Computed values

When gaseous SiH2Cl2 (name: dichlorosilane (DCS)) is calculated with r2SCAN-D4//ωB97X-D3(BJ) (remark: not checked against measurements), the vertical electron detachment energy of the anion is 2.60 eV. When dimethylaluminum chloride on clean Au(111) (molecular adsorption, coverage 0.86 nm⁻²) is calculated with r2SCAN+rVV10 (remark: the real surface's reconstruction is left out), the shortest Al(adsorbate)-Au(surface) bond length is 2.78 angstrom, the shortest Cl(adsorbate)-Au(surface) bond length is 2.70 angstrom, the maximum change in Al–Cl bond length upon adsorption is 0.104 angstrom and the maximum change in Al–C bond length upon adsorption is 0.033 angstrom. We ran LAK on r2SCAN geometries on an O atom (bonded to 2 In and 2 Zn at 1.91 to 2.26 Å) in amorphous In-Ga-Zn-O (In:Ga:Zn = 5:1:6) (no defects, quench #2) (remark: such values missed their lab check; a learned potential made the glass) and found that its C_Q(¹⁷O) is 2.74 MHz. When gaseous Mo(PF3) (name: (trifluorophosphine)molybdenum) is calculated with ωB97M-V//ωB97X-D3(BJ) (remark: the triplet is spin-contaminated, so the true gap may differ much; a ground state's spin is unsure), the triplet–quintet electronic energy gap, E(triplet) − E(quintet) is 0.58 eV. When a C atom (bonded to 3 H and C; one of 3 alike) of intact adsorbed AlEt3 on 4H-SiC(0001) with each outermost Si capped by one OH (adsorbed at an areal density of 1.02/nm²) is calculated with PBEsol ΔSCF on r2SCAN+rVV10 geometries (remark: not checked against measurements; an idealized termination), the shift in carbon 1s binding energy from that of carbon bonded to 3 H and one C in the gas-phase AlEt3 monomer is -1.65 eV. We ran r2SCAN + T-matrix and Boltzmann transport on interstitial Mn in wurtzite AlN [P63mc] (charge +1, no free-carrier scattering, 1e20 defects/cm³) (remark: this method missed its lab check on dopants that give free carriers; the defect's scattering is probably a little low) and found that its mean defect-induced phonon scattering rate at 2 THz is 0.64 ns⁻¹, its mean defect-induced phonon scattering rate at 3 THz is 3.4 ns⁻¹, its mean defect-induced phonon scattering rate at 4 THz is 11 ns⁻¹, its mean defect-induced phonon scattering rate at 6 THz is 53 ns⁻¹, its mean defect-induced phonon scattering rate at 8 THz is 99 ns⁻¹ and its mean defect-induced phonon scattering rate at 12 THz is 120 ns⁻¹. We ran B3LYP-D4/C-PCM with no outer waters on [TiO(CH4N2O)(OH)2(H2O)2]⁰(aq) (distorted octahedral, singlet, ligand bound by 1 carbonyl O; ligand, in any protonation state: urea) and found that its bond distance d(O–H) for the H with the most positive atomic charge is 0.970 angstrom, its zero-point vibrational energy is 369.4 kJ/mol and its coordination number of titanium is 6. When the P–Bi pair (neutral atoms, isolated) (collision: head-on, energy: CM frame, electronic state: lowest found) is calculated with scalar-relativistic LDA (remark: not checked against measurements), the internuclear separation at closest approach for E = 300 eV is 0.849 angstrom, the internuclear separation at closest approach for E = 1000 eV is 0.607 angstrom and the internuclear separation at closest approach for E = 3000 eV is 0.4217 angstrom.